r2SCAN+rVV10 gives CoH3TeO6 [P63] a density of 4.66 g/cm³, an energy above competing phases of 43 meV/atom and a cohesive energy of 3.98 eV/atom.
PBE+U predicts that Ba2MnFeO5 [Aem2] has a density of 5.85 g/cm³.
DFT-r2SCAN predicts that BaO [R3m] has a shear modulus of 23 GPa and a Young's modulus of 64 GPa. As measured, BaO (Fm-3m) has a shear modulus of 36.7 GPa.
DFT-r2SCAN gives LaIrSi3 [I4mm] a spin polarisation of the current, negative for the minority spin of 0.0 %.